cubic Laves phase LuCo₂ by DFT (r2SCAN) => magnetic moment 0.73 μ_B/atom
half-Heusler ZrPdSn by hybrid DFT (HSE06) => formation energy -0.95 eV/atom
TiNbZn (P63/mmc) by DFT (r2SCAN) => magnetic moment 0.00 μ_B/atom
MgO (I41md) by r²SCAN+U => magnetic moment 0.00 μ_B/atom
Li₇Rh₅Ir₂B₄ (#38) by DFT (r2SCAN) => magnetic moment 0.00 μ_B/atom
Cu2OsBr6 (R-3) by r²SCAN+rVV10 => magnetic moment 0.00 μ_B/atom
SrPt₂Bi₂ (#11) by r²SCAN+rVV10 => ρ_calc 11.81 g/cc, energy relative to competing phases 25 meV per atom, cohesive energy 4.47 eV/atom, DOS at EF 0.40 per eV per atom
LaCuF₆ (#166) by DFT (r2SCAN) => ρ_calc 5.49 g/cc, cohesive energy 4.69 eV/atom